α-cristobalite SiO2(101) with 4.9 single silanols per nm², C atom (bonded to 3 H and Ga; one of 3 alike) of intact adsorbed GaMe3, coverage 0.61 per nm² by r2SCAN on r2SCAN+rVV10 geometries -> ground-state Bader charge of C -0.40 e, q_Bader(C) with the core hole (hole charge included) -1.21 e, Bader electrons gained by the adsorbate upon core-hole creation (overestimates the charge transfer) 0.07, initial-state ΔBE(C 1s) range across like atoms (max − min) 0.20 eV